DFT results

Formula  System  Functional  Result
the product complex of the gas-phase reaction WF6 + Si(OH)(NH2)3 → W(OSi(NH2)3)F5 + HF  singlet; second reactant: a molecular model of a silanol on nitride; surface modeled: silicon nitride  ωB97X-D3(BJ)  d(H–F) for the bond formed by the reaction 0.97 angstrom; Mayer bond order for the hydrogen–fluorine bond established in the course of the reaction 0.86
activated complex in the gas-phase conversion of MoF₆ and Si(NH₂)(OSiH₃)₃ into Mo(NHSi(OSiH₃)₃)F₅ and HF  singlet path; second reactant: a molecular model of an amino group on oxide; surface modeled: silicon oxynitride  ωB97X-D3(BJ)  length of the forming H–F bond 1.04 angstrom; Mayer bond order between the bond-forming H and F atoms 0.68
HF···Si(NH₂)(OSiH₃)₃ reactant complex on the gas-phase pathway to NH₃ + SiF(OSiH₃)₃  singlet; second reactant: a molecular model of an amino group on oxide; surface modeled: silicon oxynitride  ωB97X-D3(BJ)  hydrogen–fluorine distance for the bond that the reaction cleaves 0.97 angstrom; H–F Mayer BO (bond cleaved in the reaction) 0.83; silicon–nitrogen distance for the bond that the reaction cleaves 1.74 angstrom; Si–N Mayer BO (bond cleaved in the reaction) 1.14; d(H–N) for the bond formed by the reaction 1.65 angstrom; Mayer bond order for the hydrogen–nitrogen bond established in the course of the reaction 0.15
intermediate in the formation of IrF₅I and HF from IrF₆ and HI by vapor-phase protonolysis  quartet, whose only reacting bonds are the old Ir-F and the new H-F  ωB97X-D3(BJ)  d(H–F) for the bond formed by the reaction 1.00 angstrom; Mayer bond order for the hydrogen–fluorine bond established in the course of the reaction 0.74
transition state of the gas-phase protolysis MoOF4 + HN(CH3)2 → MoO(N(CH3)2)F3 + HF  reaction path with 2S+1 = 1  ωB97X-D3(BJ)  length of the forming H–F bond 1.04 angstrom; Mayer bond order between the bond-forming H and F atoms 0.70
gas-phase adduct of MoOF₄ with N₂H₄ preceding protonolysis to MoO(NH₂NH)F₃ and HF  S = 0  ωB97X-D3(BJ)  d(H–F) for the bond formed by the reaction 2.42 angstrom; Mayer bond order for the hydrogen–fluorine bond established in the course of the reaction 0.00
entrance-channel complex of the gas-phase AlF₃ + SiHCl₃ → Al(SiCl₃)F₂ + HF silylation  S = 0  ωB97X-D3(BJ)  d(H–F) for the bond formed by the reaction 2.62 angstrom; Mayer bond order for the hydrogen–fluorine bond established in the course of the reaction 0.00